Formula; Space group; System; Theory; Remark; Result
polar Pca2₁ phase of HfO2 with 3.12 cat.% Ca and compensating vacancies on 1.56% of O sites; -; (111) thin film under 0% biaxial strain, one quasirandom Hf31CaO63 supercell; r²SCAN+rVV10; -; "mass density 10.258 g/cm3; effective polar phonon wavenumber 307 cm^-1"
ordered Ga0.125Al0.875N; Cm; W-on-Ga substitution (W_Ga), alloy with ordered site occupancies; HSE06; "spin-orbit coupling matters here, and is left out; less sure for a partly filled d or f shell; the host's gap may be too narrow"; "E(3+/2+) - E_VBM 1.61 eV; E_CBM - E(3+/2+) 3.62 eV; E(2+/1+) - E_VBM 2.20 eV; E_CBM - E(2+/1+) 3.03 eV; E(1+/0) - E_VBM 3.99 eV; donor ionization energy (1+/0) 1.24 eV"
clean (111) facet of Cu; -; "MoO2Cl2 adsorbed on a full inhibitor layer of acetic acid (bound by AcOH → C2H3O2* + ½ H2; 6.7 per nm²), supercell area of 1.48 nm²"; rev-vdW-DF2//r²SCAN+rVV10; not checked against measurements; molecular adsorption energy (negative if bound) -0.44 eV
Pt incorporated at one Si lattice site lying 2.1 Å under the mixed Ru/Si termination of CsCl-type RuSi(110); -; -; r²SCAN+rVV10 on rescaled rev-vdW-DF2 geometries; the same calculation in rev-vdW-DF2 missed its lab check on pure metals; "Pt_Si defect formation energy with chemical potentials from solid Pt and solid Si 2.51 eV; E_seg (vs. equivalent site 4.2 Å deep, negative when this site is preferred) -0.26 eV"
an adatom of N on free-standing monolayer phosphorene; -; -; rev-vdW-DF2; "the same atoms are lower as another defect; not checked against measurements"; formation energy for charge state q = 0, with N2 gas as the source 1.37 eV
amorphous indium zinc oxide with an atomic In:Zn ratio of 1:3; -; "interstitial H (charge -1; with two electrons trapped on metals)"; r²SCAN; "not checked against measurements; a learned potential made the glass; without the cell's charged background, about 0.2 eV higher per unit of positive charge; with the core hole its sign may differ; most sites may ionize in a larger cell; some sites include a lasting rearrangement of the glass; most sites are probably less stable than at charge +1"; "initial-state O 1s BE shift (avg. over non-OH O within 4 Å of the defect vs. same atoms without it, avg. of 16 sites) -0.06 eV; O 1s core-level shift ΔEB in the initial-state approximation, averaged over O within 4 Å of the defect excluding hydroxyl groups and referenced to those atoms without the defect (lowest value among 16 sites) -0.22 eV; initial-state O 1s BE shift (avg. over non-OH O within 4 Å of the defect vs. same atoms without it, max. of 16 sites) 0.16 eV"
gas-phase reaction Mg(tBu)2 → Mg(tBu) + tBu; -; -; PBE0-D3(BJ); -; "R(Mg-C_LG) in the reactant, LG = leaving group 2.130 angstrom; total Wiberg-Mayer bond index to the leaving ligand 0.45; relaxed force constant (1/compliance constant) of the scissile bond 134 N/m; q_Bader(leaving ligand) in the reactant -0.75 e; ΔE_elec for dissociation into unrelaxed fragments 218 kJ/mol"
Cl-covered Si0.5Ge0.5(100)(2×1) (two Cl per dimer, one on each atom); -; recoil ejection of GeCl from the surface, kick along the outward normal to the group GeCl as a whole, which has 2 Ge-Ge and 1 Ge-Si bonds to the surface and whose Ge lies 2.05 Å below the highest atom, 1.22 nm² cell at 0 K; RPBE on r²SCAN geometries; not checked against measurements; neutral GeCl removal energy at frozen geometry 4.05 eV